First-principles data

CoRuAl intermetallic in P3m1, trigonal, constrained to the CoAgAl lattice by PBEsol → net moment 0.54 μB/atom
L12 PtNi₃ in Pm3̄m, cubic, +3% [110] uniaxial strain, lateral dimensions fixed by r2SCAN → net moment 0.71 μB/atom; vs observed: unstrained PtNi3 (Cu3Au type, Pm-3m): saturation moment per atom 0.415 μB (0 K, ordered state)
Fe₅Si₇ (iron silicide) in I4mm, tetragonal, -3% equibiaxial strain in (001) by PBEsol → net moment 0.18 μB/atom
V₄ZrS₁₀ (vanadium zirconium sulfide) in P3̄m1, trigonal, constrained to the Hf₄ZrS₁₀ lattice by TASK → net moment 0.27 μB/atom
Heusler NbCo₂Al, -1.5% [001] uniaxial strain, lateral dimensions fixed by LDA → net moment 0.42 μB/atom; vs observed: unstrained NbCo2Al (L2_1, Fm-3m): saturation moment per atom 0.338 μB
Co8NiAg in P3m1, +1% biaxial strain in the (11-20) plane by PBEsol → net moment 1.37 μB/atom
YFe2Ge2 in I4/mmm by r2SCAN+SOC → net moment 1.05 μB/atom
L12 TiCo₃ in Pm3̄m, cubic, (110) biaxial strain, ε∥ = +3%, ε⊥ = 0 by MVS (remark: doubtful) → net moment 0.70 μB/atom
MnPtCu₂ intermetallic in P4/mmm, tetragonal, P = 2.5 GPa by HSE06 → net moment 1.19 μB/atom
dipotassium hexachlororuthenate in P3̄m1, trigonal by r2SCAN → net moment 0.22 μB/atom
Mo₂Ta₂S₅Te₃ in P3m1, trigonal by rVV10 (remark: doubtful) → net moment 0.04 μB/atom
CsCrSO₆ in P312, trigonal, all spins aligned parallel by GAM → net moment 0.11 μB/atom
Er₂SbSe in R3̄m, rhombohedral by HSE06 → net moment 1.51 μB/atom
L12 uranium trialuminide, +1.5% axial strain in the [001] direction by HSE06 (remark: not the ground state) → net moment 0.70 μB/atom
Re₄Fe₇RhSi₄ (rhenium iron rhodium silicide) in P4̄3m, cubic by LDA → net moment 0.61 μB/atom
MnCo₂Pd₅ intermetallic in Cmmm, orthorhombic by PBEsol → net moment 1.14 μB/atom
Mg₃Co₄Ga intermetallic in P4/mmm, tetragonal by r2SCAN (remark: doubtful: it relaxed to a cell whose proportions differ from the given one's by over 8%) → net moment 0.35 μB/atom
Ca₂VInAl₂S₈ in P4̄2m, tetragonal by HSE06 → net moment 0.14 μB/atom
URuSb₂ (uranium ruthenium antimonide) in P4/nmm, tetragonal by PBEsol+SOC (remark: doubtful) → net moment 0.14 μB/atom
cubic Mn₃Ga in Fm3̄m, cubic, +2% equibiaxial strain in (111) by LDA → net moment 0.02 μB/atom; vs observed: Mn3Ga (cubic D0_3, Fm-3m): saturation moment per atom 0.133 μB (film, 300 K, on V-buffered MgO, possible atomic disorder)
La₂ScFeO₆ (lanthanum scandium iron oxide) in P6̄m2, hexagonal by HSEsol → net moment 0.50 μB/atom
CoPtPd₂ intermetallic in Pmmm, orthorhombic by HSEsol → net moment 0.80 μB/atom
MoAu3 in I4/mmm by PBEsol → net moment 0.23 μB/atom
EuAuBi in P63/mmc, on the lattice of EuCuBi by PBEsol → net moment 2.33 μB/atom